First-principles data

* CuBiO₄ (Cmmm), -1% (001) biaxial strain: WC DOS within ~0.2 eV of EF 0.400 states/eV per atom
* Pd₃Si₂ (R3̄m): TM DOS within ~0.2 eV of EF 0.463 states/eV per atom
* AlZnLa (Ima2): r²SCAN DOS within ~0.2 eV of EF 0.365 states/eV per atom, ħω_p (directional average) 2.017 eV, ⟨ρλ⟩ (orientational average) 45.70 10⁻¹⁶ Ω m²
* Ni₅Pt (P6̄m2): WC DOS within ~0.2 eV of EF 2.003 states/eV per atom, degree of spin polarisation around EF -81.55 %, maximum local spin moment 0.734 μ_B
* ZrTiAu (I4mm): MS-B86bl DOS within ~0.2 eV of EF 0.474 states/eV per atom, average vF 3.660 10⁵ m/s
* Cu3SbS4 (I-42m), on the lattice of Cu3SbSe4: r2SCAN+SOC DOS within ~0.2 eV of EF 0.334 states/eV per atom
* VMo2B2 (P4/mbm): HSE06 DOS within ~0.2 eV of EF 0.331 states/eV per atom
* GaCaN (P4/nmm): r2SCAN+D3(BJ) DOS within ~0.2 eV of EF 0.139 states/eV per atom
* InPdHfMg (F4̄3m): rSCAN DOS within ~0.2 eV of EF 0.395 states/eV per atom
* ScSbSe (P4/nmm), uniaxial ε_[001] = +4.5%, ε⊥ = 0: WC DOS within ~0.2 eV of EF 0.451 states/eV per atom
* AuNiTa₂ (P4mm): r²SCAN DOS within ~0.2 eV of EF 0.590 states/eV per atom, average vF 3.039 10⁵ m/s, ħω_p (directional average) 3.454 eV, ħω_p,ab 3.935 eV, Drude plasma frequency for light polarized along c 2.196 eV, ⟨ρλ⟩ (orientational average) 16.09 10⁻¹⁶ Ω m²
* Ba2Cd6BiSb (Amm2), on the lattice of Ba2In6BiSb: r2SCAN+SOC DOS within ~0.2 eV of EF 0.233 states/eV per atom
* InNiBi (F-43m): LDA DOS within ~0.2 eV of EF 0.404 states/eV per atom, average vF 7.901 10⁵ m/s
* Ir₃Cu (Cmmm), uniaxial ε_[100] = +2.4%, ε⊥ = 0: LDA+SOC DOS within ~0.2 eV of EF 1.415 states/eV per atom, average vF 2.811 10⁵ m/s
* Hf2Nb5 (R-3m): r²SCAN DOS within ~0.2 eV of EF 1.395 states/eV per atom
* MgTa2C (R3m): r²SCAN DOS within ~0.2 eV of EF 0.352 states/eV per atom, average vF 3.281 10⁵ m/s, ħω_p (directional average) 2.685 eV, ħω_p,ab 2.562 eV, Drude plasma frequency for light polarized along c 2.916 eV, ⟨ρλ⟩ (orientational average) 28.64 10⁻¹⁶ Ω m²
* AlW (P4/mmm), keeping the TiAl lattice: HSE06 DOS within ~0.2 eV of EF 0.595 states/eV per atom, average vF 7.157 10⁵ m/s
* IrRuY (Imma), -3% (001) biaxial strain: HSE06 DOS within ~0.2 eV of EF 0.661 states/eV per atom, strain-induced change in total energy 19.35 meV per atom, mean biaxial stress (tension positive) -6.322 GPa
* Cs3AgTe (P63/m): rev-vdW-DF2 (remark: doubtful) DOS within ~0.2 eV of EF 0.364 states/eV per atom
* TaMoSi2 (Pmm2): GGA-PBEsol DOS within ~0.2 eV of EF 0.548 states/eV per atom, average vF 4.770 10⁵ m/s, polycrystalline shear modulus in the Voigt-Reuss-Hill approximation 49.99 GPa, Hill Young's modulus EH 138.5 GPa, ħω_p (directional average) 5.178 eV, ⟨ρλ⟩ (orientational average) 10.26 10⁻¹⁶ Ω m²
* Sn₃Cu₂Sc₃ (P6̄2m): r²SCAN DOS within ~0.2 eV of EF 0.638 states/eV per atom
* Al₂Se₂Te (Immm): GGA-PBEsol (remark: doubtful) DOS within ~0.2 eV of EF 0.180 states/eV per atom
* CuIn₂Au₂Sb (R3m): GGA-PBEsol DOS within ~0.2 eV of EF 0.361 states/eV per atom
* ZnCo₂Nb (Fm3̄m): r2SCAN+SOC DOS within ~0.2 eV of EF 0.471 states/eV per atom, maximum local spin moment 0.787 μ_B, maximum magnitude of the site-projected orbital moment 0.017 μ_B
* Mo2VC2 (R-3m), on the lattice of Ta2VC2: r²SCAN DOS within ~0.2 eV of EF 0.689 states/eV per atom, ħω_p (directional average) 5.631 eV, ħω_p,ab 6.026 eV, Drude plasma frequency for light polarized along c 4.743 eV, ⟨ρλ⟩ (orientational average) 7.575 10⁻¹⁶ Ω m², in-plane ρλ product 6.731 10⁻¹⁶ Ω m²
* Ag₃Zn₂Mg₃ (P6̄2m): LDA (VWN) DOS within ~0.2 eV of EF 0.313 states/eV per atom
* AgCo₂Hf (P4/mmm), keeping the HfCo₂Cu lattice: r²SCAN DOS within ~0.2 eV of EF 0.352 states/eV per atom, average vF 3.435 10⁵ m/s, degree of spin polarisation around EF -86.38 %, maximum local spin moment 0.699 μ_B
* ZnAgCd (P6̄m2): WC DOS within ~0.2 eV of EF 0.210 states/eV per atom, average vF 12.30 10⁵ m/s
* AgNiTe (F4̄3m): r2SCAN+rVV10 DOS within ~0.2 eV of EF 0.585 states/eV per atom, average vF 5.447 10⁵ m/s, ħω_p (directional average) 5.127 eV, ⟨ρλ⟩ (orientational average) 10.93 10⁻¹⁶ Ω m²
* W₂TiTa₃C₃ (P3m1): r2SCAN+rVV10 DOS within ~0.2 eV of EF 0.430 states/eV per atom
* C15 Cr₂Ta, +2.25% (111) biaxial strain: optB88-vdW DOS within ~0.2 eV of EF 1.060 states/eV per atom, strain-induced change in total energy 12.84 meV per atom, mean biaxial stress (tension positive) 6.617 GPa
* ZrLiSe₂ (P3̄m1): r2SCAN-L DOS within ~0.2 eV of EF 0.425 states/eV per atom, average vF 4.912 10⁵ m/s